First-principles data

detailed balance with unit sticking on RPBE//rev-vdW-DF2 predicts that AlF₃(ads) on Mo(321) (remark: the same calculation in rev-vdW-DF2 missed its lab check on binding energies) has a base-10 logarithm of the desorption rate constant in s⁻¹ at 200 °C of -3.7, a base-10 logarithm of the desorption rate constant in s⁻¹ at 300 °C of -0.2 and a base-10 logarithm of the desorption rate constant in s⁻¹ at 400 °C of 2.2. detailed balance with unit sticking on RPBE//rev-vdW-DF2 gives CH₂CO* on the Si-terminated RhSi(011) surface (MnP structure type, axes b < a < c) (remark: the same calculation in rev-vdW-DF2 missed its lab check on binding energies) a base-10 logarithm of the desorption rate constant in s⁻¹ at 200 °C of 9.8, a base-10 logarithm of the desorption rate constant in s⁻¹ at 300 °C of 11.2 and a base-10 logarithm of the desorption rate constant in s⁻¹ at 400 °C of 12.2. detailed balance with unit sticking on rev-vdW-DF2 gives HiPr-amd adsorbed on Al/Co-terminated CoAl(110) (HiPr-amd: N,N'-diisopropylacetamidine) (remark: this method missed its lab check on binding energies; the program warned about an electronic state) a base-10 logarithm of the desorption rate constant in s⁻¹ at 200 °C of 3.5, a base-10 logarithm of the desorption rate constant in s⁻¹ at 300 °C of 6.5 and a base-10 logarithm of the desorption rate constant in s⁻¹ at 400 °C of 8.6. detailed balance with unit sticking on rev-vdW-DF2 predicts that AlBrI2 adsorbed on Al-terminated Al3Ta(110) (remark: this method missed its lab check on binding energies) has a base-10 logarithm of the desorption rate constant in s⁻¹ at 200 °C of -9.4, a base-10 logarithm of the desorption rate constant in s⁻¹ at 300 °C of -4.7 and a base-10 logarithm of the desorption rate constant in s⁻¹ at 400 °C of -1.5. detailed balance with unit sticking on optB88-vdW//rev-vdW-DF2 gives Al(CH₃)₂F on Al-terminated RuAl(100) (remark: the same calculation in rev-vdW-DF2 missed its lab check on binding energies) a base-10 logarithm of the desorption rate constant in s⁻¹ at 200 °C of -1.2, a base-10 logarithm of the desorption rate constant in s⁻¹ at 300 °C of 2.2 and a base-10 logarithm of the desorption rate constant in s⁻¹ at 400 °C of 4.6. detailed balance with unit sticking on optB88-vdW//rev-vdW-DF2 predicts that the Si₂H₆–MoSi₂(110) adsorption system (tetragonal substrate, molybdenum/silicon surface termination) (remark: the same calculation in rev-vdW-DF2 missed its lab check on binding energies; an adsorbate has partly split) has a base-10 logarithm of the desorption rate constant in s⁻¹ at 200 °C of -2.9, a base-10 logarithm of the desorption rate constant in s⁻¹ at 300 °C of 0.6 and a base-10 logarithm of the desorption rate constant in s⁻¹ at 400 °C of 3.0. detailed balance with unit sticking on r2SCAN+rVV10//rev-vdW-DF2 predicts that cyclo[CH₂CH₂CH₂CHCH](ads) on CoSi₂(110), Co/Si-terminated (remark: the same calculation in rev-vdW-DF2 missed its lab check on binding energies) has a base-10 logarithm of the desorption rate constant in s⁻¹ at 200 °C of 2.3, a base-10 logarithm of the desorption rate constant in s⁻¹ at 300 °C of 5.0 and a base-10 logarithm of the desorption rate constant in s⁻¹ at 400 °C of 6.9. detailed balance with unit sticking on rev-vdW-DF2 gives the cyclo-CH₂CH₂CH₂CH₂CH₂CH₂CH₂CH₂ adsorption structure on Rh(111) (remark: this method missed its lab check on binding energies) a base-10 logarithm of the desorption rate constant in s⁻¹ at 200 °C of 7.4, a base-10 logarithm of the desorption rate constant in s⁻¹ at 300 °C of 8.9 and a base-10 logarithm of the desorption rate constant in s⁻¹ at 400 °C of 10.0. detailed balance with unit sticking on rev-vdW-DF2 predicts that IrH(PF₃)₄ on Al/Ir-terminated IrAl(110) (remark: this method missed its lab check on binding energies) has a base-10 logarithm of the desorption rate constant in s⁻¹ at 200 °C of 12.3, a base-10 logarithm of the desorption rate constant in s⁻¹ at 300 °C of 13.1 and a base-10 logarithm of the desorption rate constant in s⁻¹ at 400 °C of 13.7. detailed balance with unit sticking on optB88-vdW//rev-vdW-DF2 predicts that SiCl3CH2CHCH2 adsorbed on Co/Si-terminated CoSi(100) (remark: the same calculation in rev-vdW-DF2 missed its lab check on binding energies; an adsorbed state has a lower form, perhaps behind a barrier) has a base-10 logarithm of the desorption rate constant in s⁻¹ at 200 °C of 2.4, a base-10 logarithm of the desorption rate constant in s⁻¹ at 300 °C of 5.3 and a base-10 logarithm of the desorption rate constant in s⁻¹ at 400 °C of 7.3. detailed balance with unit sticking on optB88-vdW//rev-vdW-DF2 gives (CH₃)₂NNH₂(ads) on Ni(111) (remark: the same calculation in rev-vdW-DF2 missed its lab check on binding energies) a base-10 logarithm of the desorption rate constant in s⁻¹ at 200 °C of 3.0, a base-10 logarithm of the desorption rate constant in s⁻¹ at 300 °C of 5.5 and a base-10 logarithm of the desorption rate constant in s⁻¹ at 400 °C of 7.3. detailed balance with unit sticking on optB88-vdW//rev-vdW-DF2 predicts that SiClI₃ adsorbed on the Si-terminated HfSi(210) surface (b < c < a) (remark: the same calculation in rev-vdW-DF2 missed its lab check on binding energies; an adsorbate has partly split; a pose with a barely broken bond is lower; some starts fell apart, so it may be short-lived) has a base-10 logarithm of the desorption rate constant in s⁻¹ at 200 °C of -15.8, a base-10 logarithm of the desorption rate constant in s⁻¹ at 300 °C of -10.2 and a base-10 logarithm of the desorption rate constant in s⁻¹ at 400 °C of -6.2. detailed balance with unit sticking on r2SCAN+rVV10//rev-vdW-DF2 gives SiH₃N(C(CH₃)(NCH₃))(CH₃)(ad) on the ruthenium (101̄5) crystal face (remark: the same calculation in rev-vdW-DF2 missed its lab check on binding energies) a base-10 logarithm of the desorption rate constant in s⁻¹ at 200 °C of -35.4, a base-10 logarithm of the desorption rate constant in s⁻¹ at 300 °C of -25.5 and a base-10 logarithm of the desorption rate constant in s⁻¹ at 400 °C of -18.6. detailed balance with unit sticking on r2SCAN+rVV10//rev-vdW-DF2 predicts that CH₃CCC(CH₃)O on Al/Rh-terminated RhAl(110) (remark: the same calculation in rev-vdW-DF2 missed its lab check on binding energies) has a base-10 logarithm of the desorption rate constant in s⁻¹ at 200 °C of -12.2, a base-10 logarithm of the desorption rate constant in s⁻¹ at 300 °C of -6.7 and a base-10 logarithm of the desorption rate constant in s⁻¹ at 400 °C of -2.8. detailed balance with unit sticking on rev-vdW-DF2 predicts that CH₂CHOH(ads) on Ir(111) (remark: this method missed its lab check on binding energies) has a base-10 logarithm of the desorption rate constant in s⁻¹ at 200 °C of 2.7, a base-10 logarithm of the desorption rate constant in s⁻¹ at 300 °C of 5.4 and a base-10 logarithm of the desorption rate constant in s⁻¹ at 400 °C of 7.3. detailed balance with unit sticking on RPBE//rev-vdW-DF2 gives HCN on Si-terminated Mo₃Si(110) (remark: the same calculation in rev-vdW-DF2 missed its lab check on binding energies) a base-10 logarithm of the desorption rate constant in s⁻¹ at 200 °C of 10.7, a base-10 logarithm of the desorption rate constant in s⁻¹ at 300 °C of 11.9 and a base-10 logarithm of the desorption rate constant in s⁻¹ at 400 °C of 12.7. detailed balance with unit sticking on optB88-vdW//rev-vdW-DF2 predicts that Ti(N(CH3)2)3Cp adsorbed on Si-terminated C54-TiSi2(111) (remark: the same calculation in rev-vdW-DF2 missed its lab check on binding energies) has a base-10 logarithm of the desorption rate constant in s⁻¹ at 200 °C of 6.8, a base-10 logarithm of the desorption rate constant in s⁻¹ at 300 °C of 9.1 and a base-10 logarithm of the desorption rate constant in s⁻¹ at 400 °C of 10.7. detailed balance with unit sticking on rev-vdW-DF2 predicts that Ti(N(CH3)2)2Cl2 adsorbed on Al-terminated Al3Ti(110) (remark: this method missed its lab check on binding energies) has a base-10 logarithm of the desorption rate constant in s⁻¹ at 200 °C of -0.5, a base-10 logarithm of the desorption rate constant in s⁻¹ at 300 °C of 3.3 and a base-10 logarithm of the desorption rate constant in s⁻¹ at 400 °C of 6.0. detailed balance with unit sticking on optB88-vdW//rev-vdW-DF2 predicts that HMe-amd adsorbed on Si-terminated IrSi(011) (axes b < a < c) (HMe-amd: N,N'-dimethylacetamidine) (remark: the same calculation in rev-vdW-DF2 missed its lab check on binding energies) has a base-10 logarithm of the desorption rate constant in s⁻¹ at 200 °C of -4.8, a base-10 logarithm of the desorption rate constant in s⁻¹ at 300 °C of -0.9 and a base-10 logarithm of the desorption rate constant in s⁻¹ at 400 °C of 1.8. detailed balance with unit sticking on optB88-vdW//rev-vdW-DF2 gives CF₂CCHC(CF₂)OH/θ-CuAl₂(001) (Al-terminated) (remark: the same calculation in rev-vdW-DF2 missed its lab check on binding energies; some starts fell apart, so it may be short-lived) a base-10 logarithm of the desorption rate constant in s⁻¹ at 200 °C of -16.7, a base-10 logarithm of the desorption rate constant in s⁻¹ at 300 °C of -10.2 and a base-10 logarithm of the desorption rate constant in s⁻¹ at 400 °C of -5.7. detailed balance with unit sticking on r2SCAN+rVV10//rev-vdW-DF2 gives CH₃CH₂CH₃(ads) on Cu(111) (remark: the same calculation in rev-vdW-DF2 missed its lab check on binding energies) a base-10 logarithm of the desorption rate constant in s⁻¹ at 200 °C of 11.0, a base-10 logarithm of the desorption rate constant in s⁻¹ at 300 °C of 11.6 and a base-10 logarithm of the desorption rate constant in s⁻¹ at 400 °C of 12.0. detailed balance with unit sticking on optB88-vdW//rev-vdW-DF2 predicts that Al(CH3)2F adsorbed on Al/Ni-terminated NiAl(110) (remark: the same calculation in rev-vdW-DF2 missed its lab check on binding energies) has a base-10 logarithm of the desorption rate constant in s⁻¹ at 200 °C of 3.7, a base-10 logarithm of the desorption rate constant in s⁻¹ at 300 °C of 6.1 and a base-10 logarithm of the desorption rate constant in s⁻¹ at 400 °C of 7.7. detailed balance with unit sticking on r2SCAN+rVV10//rev-vdW-DF2 predicts that SiO on Ni/Si-terminated NiSi(111) (remark: the same calculation in rev-vdW-DF2 missed its lab check on binding energies) has a base-10 logarithm of the desorption rate constant in s⁻¹ at 200 °C of -23.0, a base-10 logarithm of the desorption rate constant in s⁻¹ at 300 °C of -16.0 and a base-10 logarithm of the desorption rate constant in s⁻¹ at 400 °C of -11.1. detailed balance with unit sticking on optB88-vdW//rev-vdW-DF2 gives SiI₂ adsorbed on the Si-terminated TiSi(210) surface (b < c < a) (remark: the same calculation in rev-vdW-DF2 missed its lab check on binding energies; a bond is so stretched that an adsorbate may be little more than its pieces) a base-10 logarithm of the desorption rate constant in s⁻¹ at 200 °C of -13.0, a base-10 logarithm of the desorption rate constant in s⁻¹ at 300 °C of -7.8 and a base-10 logarithm of the desorption rate constant in s⁻¹ at 400 °C of -4.2. detailed balance with unit sticking on r2SCAN+rVV10//rev-vdW-DF2 predicts that Co(acac)2/Co(0001) (acac: acetylacetonate) (remark: the same calculation in rev-vdW-DF2 missed its lab check on binding energies; its magnetic state may differ from rev-vdW-DF2's; may be bound too weakly, as this method favours another spin) has a base-10 logarithm of the desorption rate constant in s⁻¹ at 200 °C of -7.2, a base-10 logarithm of the desorption rate constant in s⁻¹ at 300 °C of -2.3 and a base-10 logarithm of the desorption rate constant in s⁻¹ at 400 °C of 1.2. detailed balance with unit sticking on r2SCAN+rVV10//rev-vdW-DF2 predicts that WO₂Cl(ads) on W(110) (remark: the same calculation in rev-vdW-DF2 missed its lab check on binding energies) has a base-10 logarithm of the desorption rate constant in s⁻¹ at 200 °C of -42.2, a base-10 logarithm of the desorption rate constant in s⁻¹ at 300 °C of -31.6 and a base-10 logarithm of the desorption rate constant in s⁻¹ at 400 °C of -24.2. detailed balance with unit sticking on rev-vdW-DF2 gives SiBr₃Cl on Si-terminated TaSi₂(101̄2) (remark: this method missed its lab check on binding energies) a base-10 logarithm of the desorption rate constant in s⁻¹ at 200 °C of 12.2, a base-10 logarithm of the desorption rate constant in s⁻¹ at 300 °C of 12.9 and a base-10 logarithm of the desorption rate constant in s⁻¹ at 400 °C of 13.4. detailed balance with unit sticking on r2SCAN+rVV10//rev-vdW-DF2 gives CH₃C(CH₂)NH₂ adsorbed on Ni-terminated δ-Ni₂Si(100) (axes b < a < c) (remark: the same calculation in rev-vdW-DF2 missed its lab check on binding energies) a base-10 logarithm of the desorption rate constant in s⁻¹ at 200 °C of -3.6, a base-10 logarithm of the desorption rate constant in s⁻¹ at 300 °C of 0.2 and a base-10 logarithm of the desorption rate constant in s⁻¹ at 400 °C of 2.8. detailed balance with unit sticking on rev-vdW-DF2 predicts that H₂ on Si-terminated Mo₅Si₃(110) (remark: this method missed its lab check on binding energies) has a base-10 logarithm of the desorption rate constant in s⁻¹ at 200 °C of 11.4, a base-10 logarithm of the desorption rate constant in s⁻¹ at 300 °C of 11.4 and a base-10 logarithm of the desorption rate constant in s⁻¹ at 400 °C of 11.3.